1. orthorhombic LaRhO₃(110)/tetragonal SrCu₂O₂(100) interface: r2SCAN+rVV10 separation work 1.90 J m⁻², minimum interfacial distance 1.86 Å, dipole potential step across the interface -0.06 eV